DFT results

When Si₃Ge (P-4m2) with a substitutional N concentration of 3.8×10²⁰/cm³ (3.12% of Ge lattice sites) (ordered alloy, periodic array of neutral dopants, at the undoped r2SCAN lattice, a competing form, site symmetry -42m) is calculated with r2SCAN (remark: not checked against measurements), the energy relative to the preferred form with site symmetry m is 0.23 eV, the average distance from N to its nearest neighbors is 2.045 Å and the shift of N away from its nominal lattice site is 0.00 Å.
When 2H-MoS2 (P63/mmc) with F on 2.08% of the S sites (7.7×10²⁰ cm⁻³) (bulk layered crystal, periodic array of neutral dopants, at the undoped r2SCAN+rVV10 lattice, a competing form, site symmetry 3m) is calculated with r²SCAN+rVV10 (remark: not checked against measurements), the energy relative to the preferred form with site symmetry m is 0.22 eV, the average distance from F to its nearest neighbors is 2.261 Å, the shift of F away from its nominal lattice site is 0.25 Å and the magnetic moment per dopant atom is 0.94 μB.
When Si₃Ge (P-4m2) with a substitutional N concentration of 3.8×10²⁰/cm³ (1.04% of Si lattice sites) (ordered alloy, periodic array of neutral dopants, site beside 4 Si, at the undoped r2SCAN lattice, a competing form, site symmetry -42m) is calculated with r2SCAN (remark: not checked against measurements), the energy relative to the preferred form with site symmetry m is 0.29 eV, the average distance from N to its nearest neighbors is 2.046 Å and the shift of N away from its nominal lattice site is 0.00 Å.